DFT results

compound	case	theory	remark	band position with Morse anharmonic correction [cm⁻¹]
β-Si3N4(0001) with NH2 and NH coverages of 6.0 and 6.0 nm⁻²	band of the N-H stretch of hydrogen-bonded NH2 bonded to two Si (2 modes per cell) at the reacting site after the step N-MoF5* + N2H4 → N-MoF4(NHNH2)* + HF (earlier: MoF6 binds at N-H and loses F as HF; one surface proton had also moved), 1.5 nm² cell	r2SCAN+rVV10	such values missed their lab check in r2SCAN+rVV10; the product may have lower forms; rough for a hydrogen-bonded group	2907
α-cristobalite SiO2(101) surface with 4.9 single silanol groups per nm²	band of the O-H stretch of weakly hydrogen-bonded OH bonded to Si (3 modes per cell) at the reacting site before the step O-H* + Si(nPr)(OMe)3 → O-Si(nPr)(OMe)2* + MeOH, 1.6 nm² cell	r2SCAN+rVV10	such values missed their lab check in r2SCAN+rVV10; rough for a hydrogen-bonded group	3499